vacancy-ordered double perovskite cesium hafnium bromide (No. 225) by r2SCAN meta-GGA → mass density 4.64 g/cm3, decomposition energy (negative if stable) -102 meV/atom, cohesion energy 3.67 eV per atom
orthorhombic CsBeH3 (No. 59) by r²SCAN+rVV10 → mass density 2.86 g/cm3, decomposition energy (negative if stable) 134 meV/atom, cohesion energy 2.54 eV per atom
FeSi-type manganese monosilicide by r2SCAN meta-GGA → mass density 5.83 g/cm3, decomposition energy (negative if stable) -19 meV/atom, cohesion energy 4.28 eV per atom, DOS at the Fermi level 0.25 per eV per atom; vs expt.: density 5.9 g/cm³ (cubic)
orthorhombic LiCuTe2 (No. 25) by r²SCAN+rVV10 → solar absorptance of a flat surface 56 %, plasmonic quality factor −ε_1/ε_2 at 633 nm 0.40, reflectance at 633 nm 42 %